First-principles data

| Formula | Symmetry | Functional | Result |
|---|---|---|---|
| Hg2ZrS2 | P-3m1, no. 164 | r2SCAN+rVV10 | electron effective mass in the ab plane 0.32 m₀; effective mass of electrons along the crystallographic c axis 1.8 m₀ |
| C5H3NI2 | Fmm2 | r2SCAN+rVV10 | electron effective mass me* along the b direction 0.59 m₀; effective mass of electrons along the crystallographic c axis 0.80 m₀; electron effective mass along [100] 3.0 m₀ |
| Ge2As2Te5 | P-3m1 | r2SCAN+rVV10 | electron effective mass in the ab plane 0.067 m₀; effective mass of electrons along the crystallographic c axis 0.31 m₀ |
| sodium tellurate dihydrate | C2/c, no. 15 | r2SCAN+rVV10 | effective electron mass along c* 0.53 m₀; electron effective mass along [100] 0.54 m₀; electron effective mass me* along the b direction 0.56 m₀ |
| Li2YScPd2Sn2 | P-4m2, no. 115 | DFT-r2SCAN | electron effective mass in the ab plane 0.39 m₀; effective mass of electrons along the crystallographic c axis 2.1 m₀ |
| Na2Li2NpO4 | C2/m, no. 12 | DFT-r2SCAN | electron effective mass me* along the b direction 2.8 m₀; effective mass of electrons at an angle of 6° to the normal of the ab plane 7.0 m₀; electron effective mass along a direction 6° from [100] 25 m₀ |
| La5Nb2O12 | C2/m, no. 12 | DFT-r2SCAN | effective mass of electrons along the crystallographic c axis 8.8 m₀; electron effective mass me* along the b direction 13 m₀ |
| Ba4SrU3O12 | C2, no. 5 | r2SCAN+U | electron effective mass along a direction 2° from [100] 1.3 m₀; electron effective mass me* along the b direction 7.5 m₀; effective mass of electrons at an angle of 2° to the normal of the ab plane 12 m₀ |